Calculated properties

HSE06 predicts that Tc on Zr's site in monoclinic ZrO2 (P21/c) (charge -1, spin 1, about C1 symmetry, nucleus: Tc with 6 O at 2.00 to 2.22 Å, part of the defect and with the most spin) (remark: transition-metal guests' couplings missed their lab check; the orbital term is left out, and may be large) has an isotropic ⁹⁹Tc hyperfine coupling a of -350 MHz and an axial ⁹⁹Tc hyperfine coupling b (A∥ = a + 2b) of 76.5 MHz.
DD-PBE0 on HSE06 geometries predicts that substitutional Tc on the Ti site (Tc_{Ti}) in antiferrodistortive SrTiO3 (charge 0, spin 3/2, about C1 symmetry, nucleus: Tc with 6 O at 1.97 to 2.00 Å, part of the defect and with the most spin) (remark: transition-metal guests' couplings missed their lab check; some of the distortion may be the host's own; the orbital term is left out, and may be large) has an isotropic ⁹⁹Tc hyperfine coupling a of -314 MHz and an axial ⁹⁹Tc hyperfine coupling b (A∥ = a + 2b) of 0.31 MHz.